First-principles data

Calculations on a hydrogen–vacancy defect pair (H<sub>i</sub>–Va<sub>As</sub>) in CuAu-I ordered In<sub>0.5</sub>Ga<sub>0.5</sub>As in P-4m2, #115 (In and Ga in alternate (001) planes (the real alloy is mostly random), charge +2) with r2SCAN meta-GGA (remark: such values missed their lab check, which had only other elements; one k-point can split like atoms by about 0.3 eV) yield an average change in indium 3d binding energy from its perfect-crystal value for 2 atoms 2.2 Å from the defect center (initial-state approximation) of 0.83 eV, an average change in gallium 2p binding energy from its perfect-crystal value for 2 atoms 3.4 Å from the defect center (initial-state approximation) of 0.88 eV and an initial-state chemical shift of the gallium 2p binding energy for one atom 4.6 Å from the centre of the defect, referenced to the perfect lattice of 0.25 eV.